Simulation summary

At the r2SCAN+U level, F5MgNi in C2/c shows an effective mass of holes at 8° to the c-axis of 2.6 m0, a hole effective mass along [010] of 4.9 m0 and a hole effective mass at 8 degrees from the direction perpendicular to the bc plane of 13 m0.
At the r2SCAN level, Cs2Ba(SeO3)2 in R-3m shows an ab-plane hole mass of 21 m0 and a hole effective mass along c of 2.4 m0.